First-principles data

Within r2SCAN+rVV10, LiSrN (space group No. 160) is found to have a net spin moment of 0.00 μ_B/atom.